Computed values

V3CrRh6 [P21/m, no. 11] | DFT (r2SCAN) | atomic volume: 13.5 Å³/atom
GdBiSe3 [R3m, no. 160] | r2SCAN+rVV10 | atomic volume: 29.0 Å³/atom